Computed values

| Formula | Symmetry | Case | Functional | Remark | Result |
|---|---|---|---|---|---|
| LuZnPO | R-3m | +2.4% uniaxial deformation along [0001], cell otherwise fixed | DFT (r2SCAN) | - | strain-induced change in total energy 5.212 meV/atom; uniaxial normal stress (compression negative) 4.509 GPa |
| Mn3Fe3PtCo | P4mm | ε_biax = +0.75% in the (001) plane | SevenNet-l3i5 (machine-learned potential) | - | strain-induced change in total energy 0.781 meV/atom; mean in-plane stress (negative in compression) 1.355 GPa |
| Ca2TeF2 | P-3m1 | ε_biax = -1% in the (11-20) plane | r2SCAN+SOC | - | strain-induced change in total energy 1.376 meV/atom; mean in-plane stress (negative in compression) -1.067 GPa |
| lead monosulfide (PbS) | P63mc | ε_biax = +2% in the (0001) plane | rev-vdW-DF2 | - | strain-induced change in total energy 3.675 meV/atom; mean in-plane stress (negative in compression) 1.014 GPa |
| CsCuAs | C2/m | ε_biax = -1.5% in the (100) plane | hybrid DFT (HSE06) | doubtful: the k-mesh, or the interpolation on it, may be too coarse | strain-induced change in total energy 3.023 meV/atom; mean in-plane stress (negative in compression) -0.997 GPa |
| tin(IV) oxide (SnO2) | Fd-3m | -3.6% uniaxial deformation along [110], cell otherwise fixed | DFT (r2SCAN) | - | strain-induced change in total energy 12.67 meV/atom; uniaxial normal stress (compression negative) -7.267 GPa |
| SrLaAgSe3 | C2/m | ε_biax = -0.75% in the (010) plane | DFT (r2SCAN) | - | strain-induced change in total energy 0.914 meV/atom; mean in-plane stress (negative in compression) -0.651 GPa |
| C10H4Cl5NO2S | P-1 | -1% uniaxial strain along [001] | BEEF-vdW | - | strain-induced change in total energy 0.066 meV/atom; uniaxial normal stress (compression negative) -0.098 GPa |